Simulation summary

a rock salt lanthanum monoselenide(110) slab (space group Fm-3m, cubic) (17.0 Å thick) was studied in PBEsol, where its surface formation energy equals 1.03 J m⁻².
Within PBE, a SiGe(100) slab (space group Pmna, orthorhombic) (4.0-Å-thick slab passivated with hydrogen) is found to have a calculated electronic band gap of 2.02 eV. Experiment gives Si0.5Ge0.5 (alloy, amorphous) an optical gap of 1.45 eV (film, hydrogenated a-Si,Ge:H, about 50 at.% Ge, glow discharge, Tauc plot).
Mo6RhNi (space group Pm-3, cubic) was studied in PBEsol, where its electronic DOS in a window of about ±0.4 eV centered on the Fermi energy equals 1.154 states/eV per atom.
Cl at the Se position (ClSe) (site 4 of 6) in HfTaSe3Te (space group Pm, monoclinic) (on 1 of 12 sublattice sites) was studied in PBE+D3(BJ), where its ΔE_sub equals -0.22 eV.
N at the O position (NO) (site 4 of 4) in PbGe2SiO8 (space group C2, monoclinic) (6.25% N doping) was studied in PBE, where its total spin moment per cell equals 1 μ_B and its maximum local spin moment equals 0.687 μ_B.
Within PBE, Hf8AlGa3 (space group P422, tetragonal) is found to have an electronic DOS in a window of about ±0.4 eV centered on the Fermi energy of 0.948 states/eV per atom and a mixing enthalpy with respect to I4/mcm Hf2Ga and I4/mcm Hf2Al of -1.244 meV per atom.
TiSnS2Se2 (space group P3m1) was studied in WC (remark: doubtful: it includes the strain energy of another functional's geometry), where its enthalpy of formation equals -0.77 eV/atom.
Within LDA, a neutral missing B atom (VB) in Fe3CoB2 (space group Fmm2, orthorhombic) (24-atom simulation cell, +1.6% equibiaxial strain parallel to (010), a {110} plane of the underlying tetragonal lattice) is found to have an average displacement of first-nearest-neighbor atoms away from the defect site of -0.013 angstrom and a maximum atomic displacement in the host lattice of 0.051 angstrom.